DFT results

Compound	Symmetry	System	Method	Remark	Result
(100) AsIn$_5$Sb$_4$ surface	Imm2	9.1 Å thin film	r²SCAN+rVV10	-	electron affinity 3.81 eV
Ge$_3$Nb$_5$	P6$_3$/mcm	O$_\text{i}^{×}$ defect, 32-atom host supercell	LDA	-	DOS near E$_F$ (about ±0.4 eV) 0.627 states/eV per atom
InGaS2	I4/mcm	neutral S interstitial, 32-atom cell, from the pure elements	PET-OMat-S (machine-learned potential)	-	E$_f$ 1.38 eV
Ga6Al2P7Sb	P1	Mg substituting for Al (next to 2 P and 2 Sb), 1 in 4	BEEF-vdW	doubtful	calculated largest E$_g$ near the Fermi energy 0.367 eV
Cs4TlCl5	I4	-	HSE	-	unit cell dimension a 10.95 angstrom; unit cell dimension c 7.005 angstrom; ρ$_{calc}$ 3.614 g/cm3; average distance from each atom to its closest neighbor 3.321 angstrom; shortest interatomic contact 3.009 angstrom
(010) Au$_9$Ti surface	C2/m	6.0 Å thin film	GGA-PBEsol	-	γ$_{surf}$ 1.39 J/m^2
(010) Fe$_5$Sn surface	C2/m	8.2 Å thin film	HSE	-	magnetic moment per atom 2.42 μ_B/atom
(100) trinickel aluminide surface	Pmmn	8.1 Å thin film	r²SCAN+rVV10	-	work function φ 5.06 eV
ScMnCo2C	P2/m	Rh substituting for Co, 1 in 12	r²SCAN	doubtful: the cells may be in different spin or electronic states, so their differences needn't come from the stated change	substitution energy E$_{sub}$ -0.67 eV
Ir$_3$Rh$_3$Ti$_2$	P$\bar{6}$m2	Ta$_\text{Ti}$ defect (site 2 of 2), 1 out of 6	HISS	-	DOS near E$_F$ (about ±0.4 eV) 0.535 states/eV per atom
MgGa5	C2/m	-	r²SCAN	-	DOS near E$_F$ (about ±0.2 eV) 0.329 states/eV per atom
Ga4AlN2P3	Cm	-	r²SCAN	-	average volume per atom 16.5 Å3/atom
BiGe$_5$La$_8$	I$\bar{4}$	V$_\text{La}^{×}$ defect (10-fold site), relative to the pure elements, supercell of 28 atoms	rev-vdW-DF2	doubtful: it includes the strain energy of another functional's geometry	E$_f$ 2.65 eV
I$_6$Li$_2$Te	-	V$_\text{Li}^{×}$ defect in a sheet, 63-atom host supercell	GGA-PBEsol	-	total magnetization of the cell 1 μB; maximum local spin moment 0.079 μB
(110) MgRu$_2$Sc$_3$ surface	P4/mmm	4.5 Å thin film	r²SCAN	-	work function φ 3.82 eV
Li$_2$H$_2$Zn$_2$C$_2$SeO$_7$	Pm	intermediate defect pair	HSE	-	minimum distance between the two selenium atoms 3.426 angstrom